formula	symmetry	theory	lattice constant a [Å]	lattice constant c [Å]	density [g/cm³]	mean distance to the nearest neighbour [Å]	mean distance from Ag to its 2 nearest neighbours [Å]
RbAg3Se2	No. 164	HSE06 hybrid DFT	5.984	6.503	4.669	2.711	2.505